DFT results

A Ga atom (bonded to 5 O; 2.87 Å from the defect) at interstitial H (charge +1; as a hydroxyl; nearest metals Ga at 2.4 Å, In at 2.6 Å, Ga at 2.7 Å, Ga at 2.9 Å and Ga at 3.0 Å) in amorphous oxide of In and Ga in the atomic ratio 1:5 was studied in DFT (r2SCAN) (remark: not checked against measurements; a learned potential made the glass; without the cell's charged background, about 0.2 eV higher per unit of positive charge; with the core hole its sign may differ), where its initial-state Ga 1s core-level shift (CLS) from the mean Ga binding energy in the defect-free film equals -0.35 eV and its initial-state Ga 1s core-level shift (CLS) from the same atom's binding energy in the pristine structure equals 0.10 eV.

Within DFT (r2SCAN), a Ga atom (bonded to 5 O; to 4 O without the defect; 2.42 Å from the defect) at interstitial H (charge -1; as a hydroxyl; nearest metals Ga at 2.4 Å, In at 2.7 Å, In at 2.8 Å, Ga at 2.8 Å and In at 3.0 Å) in amorphous oxide of In and Ga in the atomic ratio 2:1 (remark: not checked against measurements; a learned potential made the glass; it may ionize in a larger cell; metals trap two of the electrons, and in HSE06 such forms are almost never as stable as charge +1; without the cell's charged background, about 0.2 eV higher per unit of positive charge; with the core hole its sign may differ) is found to have an initial-state Ga 1s core-level shift (CLS) from the mean Ga binding energy in the defect-free film of 0.00 eV and an initial-state Ga 1s core-level shift (CLS) from the same atom's binding energy in the pristine structure of -0.42 eV.

Within DFT (r2SCAN), a Ga atom (bonded to 5 O; 3.79 Å from the defect) at an O vacancy holding two H (charge +2; as one H on metal and a hydroxyl; the missing O was bonded to 1 In and 2 Ga; nearest metals Ga at 1.8 Å, In at 2.2 Å, Ga at 2.5 Å, Ga at 3.4 Å and Ga at 3.8 Å) in a-InGaZnO (In:Ga:Zn = 2:3:1) (remark: not checked against measurements; a learned potential made the glass; without the cell's charged background, about 0.2 eV higher per unit of positive charge; with the core hole its sign may differ) is found to have an initial-state Ga 1s core-level shift (CLS) from the mean Ga binding energy in the defect-free film of 0.68 eV and an initial-state Ga 1s core-level shift (CLS) from the same atom's binding energy in the pristine structure of 0.19 eV.

Within DFT (r2SCAN), a Ga atom (bonded to 4 O; 2.89 Å from the defect) at an O vacancy (charge +2; the missing O was bonded to 3 Ga; nearest metals Ga at 2.0 Å, Ga at 2.1 Å, Ga at 2.7 Å, Ga at 2.9 Å and Ga at 3.3 Å) in amorphous Ga-Zn oxide (Ga:Zn = 5:1) (remark: not checked against measurements; a learned potential made the glass; includes a lasting rearrangement of the glass; without the cell's charged background, about 0.2 eV higher per unit of positive charge; with the core hole its sign may differ) is found to have an initial-state Ga 1s core-level shift (CLS) from the mean Ga binding energy in the defect-free film of 0.02 eV and an initial-state Ga 1s core-level shift (CLS) from the same atom's binding energy in the pristine structure of -0.13 eV.

Within DFT (r2SCAN), a Ga atom (bonded to 4 O; 3.71 Å from the defect) at interstitial H (charge -1; as H on metal; nearest metals Ga at 1.7 Å, Zn at 1.8 Å, Ga at 2.8 Å, Ga at 3.0 Å and Ga at 3.1 Å) in amorphous In-Ga-Zn oxide (In:Ga:Zn = 1:4:1) (remark: not checked against measurements; a learned potential made the glass; usually not the lowest form at this charge; without the cell's charged background, about 0.2 eV higher per unit of positive charge; with the core hole its sign may differ) is found to have an initial-state Ga 1s core-level shift (CLS) from the mean Ga binding energy in the defect-free film of -0.53 eV and an initial-state Ga 1s core-level shift (CLS) from the same atom's binding energy in the pristine structure of -0.01 eV.

A Ga atom (bonded to 5 O; to 4 O without the defect; 2.49 Å from the defect) at interstitial H (charge -1; as a hydroxyl; nearest metals Ga at 2.5 Å, Ga at 2.5 Å, Ga at 2.6 Å, Ga at 3.0 Å and Ga at 3.1 Å) in amorphous oxide of Ga and Zn in the atomic ratio 2:1 was studied in DFT (r2SCAN) (remark: not checked against measurements; a learned potential made the glass; metals trap two of the electrons; includes a lasting rearrangement of the glass; without the cell's charged background, about 0.2 eV higher per unit of positive charge; with the core hole its sign may differ), where its initial-state Ga 1s core-level shift (CLS) from the mean Ga binding energy in the defect-free film equals -0.24 eV and its initial-state Ga 1s core-level shift (CLS) from the same atom's binding energy in the pristine structure equals -0.39 eV.

Within DFT (r2SCAN), a Ga atom (bonded to 4 O; 3.03 Å from the defect) at an O vacancy (charge +2; the missing O was bonded to 1 In and 3 Ga; nearest metals Ga at 2.2 Å, Ga at 2.3 Å, Ga at 2.3 Å, In at 2.7 Å and Ga at 3.0 Å) in amorphous oxide of In and Ga in the atomic ratio 1:1 (remark: not checked against measurements; a learned potential made the glass; without the cell's charged background, about 0.2 eV higher per unit of positive charge; with the core hole its sign may differ) is found to have an initial-state Ga 1s core-level shift (CLS) from the mean Ga binding energy in the defect-free film of 0.25 eV and an initial-state Ga 1s core-level shift (CLS) from the same atom's binding energy in the pristine structure of 0.25 eV.

A Ga atom (bonded to 4 O; 2.92 Å from the defect) at interstitial H (charge -1; as H on metal; nearest metals Ga at 1.6 Å, Zn at 1.8 Å, Ga at 2.9 Å, Ga at 3.2 Å and In at 3.4 Å) in a-InGaZnO (In:Ga:Zn = 3:2:1) was studied in DFT (r2SCAN) (remark: not checked against measurements; a learned potential made the glass; usually not the lowest form at this charge; without the cell's charged background, about 0.2 eV higher per unit of positive charge; with the core hole its sign may differ), where its initial-state Ga 1s core-level shift (CLS) from the mean Ga binding energy in the defect-free film equals -0.20 eV and its initial-state Ga 1s core-level shift (CLS) from the same atom's binding energy in the pristine structure equals -0.16 eV.

Within DFT (r2SCAN), a Ga atom (bonded to 4 O; 2.70 Å from the defect) at an O vacancy (charge +2; the missing O was bonded to 1 Ga and 2 Zn; nearest metals Zn at 2.0 Å, Zn at 2.7 Å, Ga at 2.7 Å, Zn at 2.8 Å and Zn at 3.0 Å) in amorphous oxide of Ga and Zn in the atomic ratio 1:5 (remark: not checked against measurements; a learned potential made the glass; includes a lasting rearrangement of the glass; without the cell's charged background, about 0.2 eV higher per unit of positive charge; with the core hole its sign may differ) is found to have an initial-state Ga 1s core-level shift (CLS) from the mean Ga binding energy in the defect-free film of 0.35 eV and an initial-state Ga 1s core-level shift (CLS) from the same atom's binding energy in the pristine structure of 0.31 eV.

Within DFT (r2SCAN), a Ga atom (bonded to 5 O; 3.66 Å from the defect) at interstitial H (charge +1; as a hydroxyl; nearest metals Ga at 2.4 Å, In at 2.6 Å, In at 2.7 Å, In at 3.0 Å and Ga at 3.1 Å) in amorphous oxide of In and Ga in the atomic ratio 1:2 (remark: not checked against measurements; a learned potential made the glass; without the cell's charged background, about 0.2 eV higher per unit of positive charge; with the core hole its sign may differ) is found to have an initial-state Ga 1s core-level shift (CLS) from the mean Ga binding energy in the defect-free film of 0.30 eV and an initial-state Ga 1s core-level shift (CLS) from the same atom's binding energy in the pristine structure of 0.04 eV.

Within DFT (r2SCAN), a Ga atom (bonded to 4 O; to 5 O without the defect; 2.50 Å from the defect) at interstitial H (charge +1; as a hydroxyl; nearest metals Ga at 2.5 Å, Ga at 2.5 Å, In at 2.8 Å, In at 2.8 Å and Ga at 3.2 Å) in amorphous InGaZnO4 (remark: not checked against measurements; a learned potential made the glass; includes a lasting rearrangement of the glass; without the cell's charged background, about 0.2 eV higher per unit of positive charge; with the core hole its sign may differ) is found to have an initial-state Ga 1s core-level shift (CLS) from the mean Ga binding energy in the defect-free film of 0.07 eV and an initial-state Ga 1s core-level shift (CLS) from the same atom's binding energy in the pristine structure of 0.32 eV.

Within DFT (r2SCAN), a Ga atom (bonded to 4 O; 3.58 Å from the defect) at interstitial H (charge -1; as a hydroxyl; nearest metals Zn at 2.6 Å, Zn at 2.7 Å, In at 2.7 Å, Ga at 3.0 Å and Zn at 3.2 Å) in a-InGaZnO (In:Ga:Zn = 2:1:2) (remark: not checked against measurements; a learned potential made the glass; it may ionize in a larger cell; metals trap two of the electrons, and in HSE06 such forms are almost never as stable as charge +1; includes a lasting rearrangement of the glass; without the cell's charged background, about 0.2 eV higher per unit of positive charge; with the core hole its sign may differ) is found to have an initial-state Ga 1s core-level shift (CLS) from the mean Ga binding energy in the defect-free film of 0.01 eV and an initial-state Ga 1s core-level shift (CLS) from the same atom's binding energy in the pristine structure of 0.03 eV.

A Ga atom (bonded to 4 O; 3.58 Å from the defect) at an O vacancy (charge 0; the missing O was bonded to 1 In, 1 Ga and 1 Zn; nearest metals In at 1.3 Å, Ga at 1.7 Å, Zn at 3.2 Å, In at 3.4 Å and Zn at 3.5 Å) in a-InGaZnO (In:Ga:Zn = 1:2:1) was studied in DFT (r2SCAN) (remark: not checked against measurements; a learned potential made the glass; includes a lasting rearrangement of the glass; with the core hole its sign may differ), where its initial-state Ga 1s core-level shift (CLS) from the mean Ga binding energy in the defect-free film equals 0.04 eV and its initial-state Ga 1s core-level shift (CLS) from the same atom's binding energy in the pristine structure equals 0.09 eV.

Within DFT (r2SCAN), a Ga atom (bonded to 4 O; 3.44 Å from the defect) at an O vacancy (charge +2; the missing O was bonded to 2 In and 1 Zn; nearest metals Zn at 2.3 Å, In at 2.3 Å, In at 2.8 Å, In at 3.1 Å and In at 3.2 Å) in a-InGaZnO (In:Ga:Zn = 2:1:3) (remark: not checked against measurements; a learned potential made the glass; without the cell's charged background, about 0.2 eV higher per unit of positive charge; with the core hole its sign may differ) is found to have an initial-state Ga 1s core-level shift (CLS) from the mean Ga binding energy in the defect-free film of 0.21 eV and an initial-state Ga 1s core-level shift (CLS) from the same atom's binding energy in the pristine structure of -0.08 eV.

A Ga atom (bonded to 4 O; 2.94 Å from the defect) at interstitial H (charge -1; as H on metal; nearest metals Zn at 1.6 Å, Zn at 1.8 Å, Zn at 2.6 Å, Ga at 2.9 Å and Ga at 3.4 Å) in amorphous In-Ga-Zn oxide (In:Ga:Zn = 1:3:6) was studied in DFT (r2SCAN) (remark: not checked against measurements; a learned potential made the glass; usually not the lowest form at this charge; includes a lasting rearrangement of the glass; without the cell's charged background, about 0.2 eV higher per unit of positive charge; with the core hole its sign may differ), where its initial-state Ga 1s core-level shift (CLS) from the mean Ga binding energy in the defect-free film equals -0.56 eV and its initial-state Ga 1s core-level shift (CLS) from the same atom's binding energy in the pristine structure equals -0.47 eV.

Within DFT (r2SCAN), a Ga atom (bonded to 4 O; 3.93 Å from the defect) at an O vacancy with one H 3.3 Å away (charge -1; as H on metal; the missing O was bonded to 2 In and 2 Zn; the metals nearest to the vacant site are In at 1.6 Å, Zn at 1.8 Å, Zn at 2.0 Å, Zn at 2.3 Å and Zn at 3.6 Å) in a-InGaZnO (In:Ga:Zn = 5:1:6) (remark: not checked against measurements; a learned potential made the glass; it may ionize in a larger cell; metals trap two of the electrons, and in HSE06 such forms are almost never as stable as charge +1; without the cell's charged background, about 0.2 eV higher per unit of positive charge; with the core hole its sign may differ) is found to have an initial-state Ga 1s core-level shift (CLS) from the mean Ga binding energy in the defect-free film of 0.40 eV and an initial-state Ga 1s core-level shift (CLS) from the same atom's binding energy in the pristine structure of 0.04 eV.

Within DFT (r2SCAN), a Ga atom (bonded to 4 O; 3.87 Å from the defect) at an O vacancy (charge +2; the missing O was bonded to 1 Ga and 2 Zn; nearest metals Zn at 1.9 Å, Ga at 2.2 Å, Zn at 2.6 Å, Ga at 3.2 Å and Ga at 3.9 Å) in amorphous Ga-Zn oxide (Ga:Zn = 1:2) (remark: not checked against measurements; a learned potential made the glass; includes a lasting rearrangement of the glass; without the cell's charged background, about 0.2 eV higher per unit of positive charge; with the core hole its sign may differ) is found to have an initial-state Ga 1s core-level shift (CLS) from the mean Ga binding energy in the defect-free film of 0.79 eV and an initial-state Ga 1s core-level shift (CLS) from the same atom's binding energy in the pristine structure of 0.50 eV.

Within DFT (r2SCAN), a Ga atom (bonded to 4 O; 3.26 Å from the defect) at an O vacancy holding one H (charge +1; as H on metal; the missing O was bonded to 2 In and 2 Zn; nearest metals Zn at 1.9 Å, Zn at 2.0 Å, In at 2.2 Å, In at 2.4 Å and Ga at 3.3 Å) in a-InGaZnO (In:Ga:Zn = 5:1:3) (remark: not checked against measurements; a learned potential made the glass; without the cell's charged background, about 0.2 eV higher per unit of positive charge; with the core hole its sign may differ) is found to have an initial-state Ga 1s core-level shift (CLS) from the mean Ga binding energy in the defect-free film of 0.14 eV and an initial-state Ga 1s core-level shift (CLS) from the same atom's binding energy in the pristine structure of -0.07 eV.

A Ga atom (neighbours O at 1.82, 1.85 and 1.86 Å; H at 1.56 Å; nearest metal Ga at 3.02 Å; 1.56 Å from the defect) at an O vacancy holding one H (charge +1; as H on metal; the missing O was bonded to 2 In and 2 Ga; nearest metals Ga at 1.9 Å, In at 2.3 Å, Ga at 2.4 Å, In at 2.5 Å and Ga at 3.4 Å) in amorphous oxide of In and Ga in the atomic ratio 3:1 was studied in DFT (r2SCAN) (remark: not checked against measurements; a learned potential made the glass; the structure isn't a minimum in HSE06; includes a lasting rearrangement of the glass; without the cell's charged background, about 0.2 eV higher per unit of positive charge; with the core hole its sign may differ), where its initial-state Ga 1s core-level shift (CLS) from the mean Ga binding energy in the defect-free film equals 0.01 eV and its initial-state Ga 1s core-level shift (CLS) from the same atom's binding energy in the pristine structure equals 0.13 eV.

A Ga atom (bonded to 5 O; to 4 O without the defect; 3.93 Å from the defect) at an O vacancy (charge +2; the missing O was bonded to 3 Ga; nearest metals Ga at 1.9 Å, Ga at 2.1 Å, Ga at 2.4 Å, Ga at 3.5 Å and Ga at 3.5 Å) in Ga2O3 (amorphous) was studied in DFT (r2SCAN) (remark: not checked against measurements; a learned potential made the glass; without the cell's charged background, about 0.2 eV higher per unit of positive charge; with the core hole its sign may differ), where its initial-state Ga 1s core-level shift (CLS) from the mean Ga binding energy in the defect-free film equals 0.19 eV and its initial-state Ga 1s core-level shift (CLS) from the same atom's binding energy in the pristine structure equals 0.26 eV.

A Ga atom (bonded to 4 O; 3.87 Å from the defect) at an O vacancy with one H 3.8 Å away (charge -1; as H on metal; the missing O was bonded to 3 Ga; the metals nearest to the vacant site are Ga at 1.4 Å, In at 2.1 Å, Zn at 2.4 Å, Ga at 3.3 Å and Ga at 3.4 Å) in amorphous In-Ga-Zn oxide (In:Ga:Zn = 1:3:2) was studied in DFT (r2SCAN) (remark: not checked against measurements; a learned potential made the glass; metals trap two of the electrons, and in HSE06 such forms are almost never as stable as charge +1; without the cell's charged background, about 0.2 eV higher per unit of positive charge; with the core hole its sign may differ), where its initial-state Ga 1s core-level shift (CLS) from the mean Ga binding energy in the defect-free film equals -0.11 eV and its initial-state Ga 1s core-level shift (CLS) from the same atom's binding energy in the pristine structure equals -0.20 eV.